DFT results

crystal & case & method & remark & frozen-ion piezoelectric stress coefficient e33 [C/m²] & e33, ionic part [C/m²] & elastic constant C33 without internal-strain relaxation [GPa] \\
\hline
polar orthorhombic (Pca21) HfO$_2$ with Pr on 18.8% of the cation sites and compensating vacancies on 4.69% of the O sites & stress-free, one quasi-random Hf26Pr6O61 cell, single domain, axis 1 the long one and 3 along the polarization as counted from fluorite & r²SCAN+rVV10 & the polar phase is strongly distorted & 0.40 & -1.25 & 411 \\